Calculated properties

## GaN, In substitutional on Ga complexed with a Mn substitutional on Ga, charge -1, spin 5/2, about Cs symmetry, nucleus: Ga with 4 N at 1.90 to 1.97 Å, 3.17 Å from the atom with the most spin
PBEsol on HSE06 geometries results
⁶⁹Ga quadrupolar coupling constant C_Q: -12.3 MHz
spin density integrated over the atom's Voronoi cell: 0.010 electrons

## beta-Ga2O3 (C2/m), C on O's site next to Li on Ga's site, charge +1, spin 1/2, on the Ga site with 6 O at a mean 2.00 Å and the O site with 4 Ga at a mean 2.01 Å, about Cs symmetry, nucleus: Ga with 5 O at 1.91 to 2.00 Å, 3.41 Å from the atom with the most spin, mean of 2 alike
r2SCAN on HSE06 geometries results
remark: this charge is never the stable one
⁶⁹Ga quadrupolar coupling constant C_Q: 37.5 MHz
spin density integrated over the atom's Voronoi cell: 0.004 electrons